{"formula": "MoCl5 adsorbed on bare Rh(111)", "case": "coverage 1.01 per nm², intact", "xc": "r2SCAN+rVV10", "remark": "the clean slab may have lower forms", "shortest Mo-Rh bond length between adsorbate and surface [Å]": 2.42, "shortest Cl-Rh bond length between adsorbate and surface [Å]": 2.36, "largest Mo-Cl bond length change upon adsorption [Å]": 0.354}